Simulation summary

Calculations on Ag1 Cu1 I2 (P-4m2) with HSE06 yield a calculated bandgap of 2.34 eV.

With HSE06, we obtain for RbBaInAs2 (C2/m) a calculated bandgap of 1.73 eV.

Calculations on Li6HfTi2N6 (P-3) with HSE06 yield a calculated bandgap of 2.62 eV.

With HSE06, we obtain for Ge4 I2 Te3 (P-3m1) a calculated bandgap of 0.87 eV.

With HSE06, we obtain for Mg1 Na2 Sn1 Te4 (Pmn2_1) a calculated bandgap of 1.66 eV.

Calculations on RbGeBr3 (R3c) with HSE06 yield a calculated bandgap of 2.19 eV. When RbGeBr3 (perovskite) is measured, the band gap is 2.74 eV.

With HSE06, we obtain for Be2 Br1 F3 (Ama2) a calculated bandgap of 6.69 eV.

Calculations on K5NaC6O18 (P1) with PBEsol yield a calculated bandgap of 4.18 eV.

With GW (G₀W₀@r2SCAN), we obtain for β-SnF2 (P212121) (start: r²SCAN) a calculated bandgap of 5.60 eV.

With r²SCAN, we obtain for C2 K1 O6 Sm1 (R-3) (remark: 4f levels left out) a calculated bandgap of 4.92 eV.

With DD-r2SCANH with spin-orbit coupling, we obtain for O2 Zr1 (Pnma) a calculated bandgap of 6.60 eV. In the lab, O2 Zr1 (phase not stated) shows a band gap of 5.68 eV.

With HSE06, we obtain for Sn1 Te1 Zr1 (P4/nmm) a calculated bandgap of 0.00 eV.